Computed values

slab model of the orthorhombic Pca21 ZrO2 (010) surface (free-standing, 2 cation layers), c as the polar axis, 2 O removed from each side per 27 Å² cell, 2 F added for every O removed | PBEsol on r²SCAN+rVV10 geometries (remark: not checked against measurements) | energy of the parent bulk crystal relative to the bulk monoclinic (P21/c) phase 52.3 meV per cation